Calculated properties

| Compound | Space group | Method | Remark | Formation energy per atom [eV/atom] | measured |
|---|---|---|---|---|---|
| Mg2ZnSSe2 | I-4m2 | DFT (r2SCAN) | - | -1.31 | - |
| ordered Hf₀.₅Zr₀.₅C | R3̄m | PET-OMat-S (machine-learned potential) | - | -0.96 | - |
| InGa₂As₃ | Imm2 | DFT (LDA) | - | -0.28 | - |
| AgH₄SbO₄ | P2/m | SevenNet-l3i5+D3(BJ) (machine-learned potential) | - | -0.82 | - |
| Pt₁₀PbSnSi₂ | Pmmm | DFT-PBEsol | - | -0.47 | - |
| hexagonal gallium telluride | - | DFT (LDA) | - | -0.29 | GaTe (C2/m): formation enthalpy = -78 kJ/mol (298 K, calorimetry) |
| WSnTe4 | P3m1 | DFT (LDA) | - | 0.11 | - |
| Mo₆O | P3̄1m | WC | - | -0.09 | - |
| Ag₂Cu₃NiSn₂ | Pm | MACE-MPA-0 (machine-learned potential) | - | 0.03 | - |
| Sc₂InAlN₄ | R3̄m | SCAN | doubtful: it includes the strain energy of another functional's geometry | -1.37 | - |
| ordered NbS₀.₇₅Se₁.₂₅ | P3m1 | DFT-PBE | doubtful: it includes the strain energy of another functional's geometry | -0.92 | - |
| Hf₄CSb₄ | I4/mmm | PET-OMat-S (machine-learned potential) | - | 0.10 | - |